First-principles data

[HSE06] Sc3IrSe3 (space group Pm-3m): theoretical band gap = 0.18 eV
[r²SCAN, for the best-conducting or the mean polarisation] YS2 (space group P4/nmm): energy of the lowest plasmon for the best-conducting or the mean polarisation = 2.55 eV